Task: estimate the HSE06-D3(BJ)//r2SCAN+rVV10 result for the reaction Si2H6(g) → SiH3* + SiH3* (dissociative adsorption) at neighbouring atoms of two dimers in one row (bare Si and bare Si) on hydrogen-passivated (2×1) reconstruction of the silicon (001) surface, outside the reaction site (lateral cell area of 2.36 nm²) (remark: not checked against measurements).
Answer: adsorption energy of the reactant before it reacts (negative values mean binding) -0.58 eV and reaction energy from separated reactants to product -2.97 eV